Computed values

compound & space group & system & theory & remark & ionization energy [eV] \\
\hline
monoclinic AsBa2HgSb & P21/m, no. 11 & (010) surface plane, 4.7 Å film & HLE16 & - & 4.28 \\
rhombohedral I6Li2Te & R-3, no. 148 & 2D sheet, 2 layers & rVV10 & - & 6.45 \\
HfSnPtSe6 & - & neutral Se-on-Pt antisite in a sheet, 36-atom cell & r2SCAN+D3(BJ)-ATM & - & 6.12 \\
CuBiS2 & R-3m & (11-20) surface, 8.3 Å film & HSE & - & 5.65 \\
NbCoGe & F-43m & (110) surface, 10.0 Å film & r2SCAN+rVV10 & - & 4.37 \\
Mo2S2SeTe & - & P substituting for Se in a sheet, 1 in 6 & LDA & doubtful & 5.07 \\
RbSrCl3 & Pnma & (001) surface, 11.4 Å film & HSE & - & 7.67 \\
IrPTe & P213 & (001) surface, 15.1 Å film & LDA & - & 5.17 \\